DFT results

1. Hg2SeTe(100) (No. 31), 13.4 Å thin film: r2SCAN E_vac − E_VBM 5.24 eV